Simulation summary

ordered GeS$_{0.5}$Se$_{0.5}$ in R$\bar{3}$m / DFT-PBEsol / minimum optical phonon frequency ω$_{min}$ at the Γ point (imaginary modes negative) -85.14 cm⁻¹
ordered Sn$_{0.125}$Ge$_{0.875}$ in Pmm2 / SevenNet-l3i5 (machine-learned potential) / minimum optical phonon frequency ω$_{min}$ at the Γ point (imaginary modes negative) 56.40 cm⁻¹
TaYMg$_{2}$O$_{6}$ in P4/mmm / DFT-PBEsol / minimum optical phonon frequency ω$_{min}$ at the Γ point (imaginary modes negative) -333.6 cm⁻¹
ordered In$_{0.5}$Ga$_{0.5}$P$_{0.5}$As$_{0.5}$ in R3m, (0001) plane strained biaxially by +1.5%, remaining dimensions unchanged / DFT-PBE / minimum optical phonon frequency ω$_{min}$ at the Γ point (imaginary modes negative) 56.56 cm⁻¹
ordered Mg$_{0.5}$Zn$_{0.5}$O in P$\bar{4}$m2, +3.6% shear deformation between [110] and [001] / rigid-ion Morse (force field) / minimum optical phonon frequency ω$_{min}$ at the Γ point (imaginary modes negative) 125.7 cm⁻¹
β-GaS in P6$_{3}$/mmc / PBE+D3(BJ) / minimum optical phonon frequency ω$_{min}$ at the Γ point (imaginary modes negative) 22.97 cm⁻¹
ordered Hf$_{0.5}$Zr$_{0.5}$ in P$\bar{6}$m2, (0001) plane strained biaxially by -3% / DFT-r2SCAN / minimum optical phonon frequency ω$_{min}$ at the Γ point (imaginary modes negative) 85.91 cm⁻¹
Na2MgSn in P63/mmc, +1% uniaxial strain along [0001] / DFT-PBEsol / minimum optical phonon frequency ω$_{min}$ at the Γ point (imaginary modes negative) 47.79 cm⁻¹
Ca2H2ClBr in P4mm / PBE+D3(BJ) / minimum optical phonon frequency ω$_{min}$ at the Γ point (imaginary modes negative) 108.9 cm⁻¹ / one-third of the trace of the high-frequency dielectric tensor 3.986
InBAl$_{2}$P$_{4}$ in Pm / PET-OMat-S+D3(BJ) (machine-learned potential) / minimum optical phonon frequency ω$_{min}$ at the Γ point (imaginary modes negative) 80.97 cm⁻¹
NiPtSi in F$\bar{4}$3m, under 5 GPa / DFT (LDA) / minimum optical phonon frequency ω$_{min}$ at the Γ point (imaginary modes negative) 209.6 cm⁻¹
α-GeTe in R3m, -1.5% biaxial strain in the (0001) plane / MACE-MPA-0 (machine-learned potential) / minimum optical phonon frequency ω$_{min}$ at the Γ point (imaginary modes negative) 120.2 cm⁻¹
InBSb2 in P3m1 / DFT-PBEsol / minimum optical phonon frequency ω$_{min}$ at the Γ point (imaginary modes negative) 25.59 cm⁻¹
Co2NiFe in I4/mmm / PET-OMat-S (machine-learned potential) / minimum optical phonon frequency ω$_{min}$ at the Γ point (imaginary modes negative) 191.6 cm⁻¹
TiZnLa$_{2}$O$_{6}$ in P4/mmm / PET-OMat-S (machine-learned potential) / minimum optical phonon frequency ω$_{min}$ at the Γ point (imaginary modes negative) -156.0 cm⁻¹
lonsdaleite (C) in P63/mmc / DFT-PBE / minimum optical phonon frequency ω$_{min}$ at the Γ point (imaginary modes negative) 535.1 cm⁻¹
MoW$_{2}$Si$_{6}$ in C222, (100) plane strained biaxially by +0.5% / PET-OMAD-S (machine-learned potential) / minimum optical phonon frequency ω$_{min}$ at the Γ point (imaginary modes negative) 143.6 cm⁻¹
MoSe$_{2}$, freestanding sheet, -0.5% uniaxial strain along the shortest lattice vector / DFT-PBEsol / minimum optical phonon frequency ω$_{min}$ at the Γ point (imaginary modes negative) 168.1 cm⁻¹
Ba2AlNbO6 in P4/mmm / PET-OMat-S (machine-learned potential) / minimum optical phonon frequency ω$_{min}$ at the Γ point (imaginary modes negative) 106.5 cm⁻¹
SnBaO$_{2}$ in P4mm / optB88-vdW / minimum optical phonon frequency ω$_{min}$ at the Γ point (imaginary modes negative) 121.1 cm⁻¹
HfTe2 in P-3m1, +2% biaxial strain in the (0001) plane, other dimensions held / rev-vdW-DF2 / minimum optical phonon frequency ω$_{min}$ at the Γ point (imaginary modes negative) 91.55 cm⁻¹
MnWB$_{8}$ in P2/m / PET-OMat-S (machine-learned potential) / minimum optical phonon frequency ω$_{min}$ at the Γ point (imaginary modes negative) 127.2 cm⁻¹
hcp Pt / DFT-PBE / minimum optical phonon frequency ω$_{min}$ at the Γ point (imaginary modes negative) 18.30 cm⁻¹
SnNb2S6 in P-3m1 / PBE+D3(BJ) / minimum optical phonon frequency ω$_{min}$ at the Γ point (imaginary modes negative) 29.65 cm⁻¹
ordered Ta$_{0.5}$Nb$_{0.5}$C in P$\bar{6}$m2, under 20 GPa / PET-OMAD-S (machine-learned potential) / minimum optical phonon frequency ω$_{min}$ at the Γ point (imaginary modes negative) 183.5 cm⁻¹
L21 SnRh$_{2}$Mn / PET-OMat-S (machine-learned potential) / minimum optical phonon frequency ω$_{min}$ at the Γ point (imaginary modes negative) 143.3 cm⁻¹
HgCdSe2 in P3m1, at 2 GPa / PBEsol+D3(BJ) / minimum optical phonon frequency ω$_{min}$ at the Γ point (imaginary modes negative) 14.02 cm⁻¹
MoAsBr in R3m / PET-MAD-S 1.6+D3(BJ) (machine-learned potential) / minimum optical phonon frequency ω$_{min}$ at the Γ point (imaginary modes negative) 143.2 cm⁻¹
rock-salt ScS, (110) plane strained biaxially by +1.5% / PET-OMAD-S (machine-learned potential) / minimum optical phonon frequency ω$_{min}$ at the Γ point (imaginary modes negative) 303.9 cm⁻¹
IrCaBaO$_{4}$ in I4mm / MACE-MPA-0 (machine-learned potential) / minimum optical phonon frequency ω$_{min}$ at the Γ point (imaginary modes negative) -36.19 cm⁻¹
SnMgO2, sheet / PET-MAD-S 1.6 (machine-learned potential) / minimum optical phonon frequency ω$_{min}$ at the Γ point (imaginary modes negative) 200.4 cm⁻¹
Sc3AlN4 in I4/mmm, +1% biaxial strain in the (001) plane, other dimensions held / DFT-r2SCAN / minimum optical phonon frequency ω$_{min}$ at the Γ point (imaginary modes negative) -148.2 cm⁻¹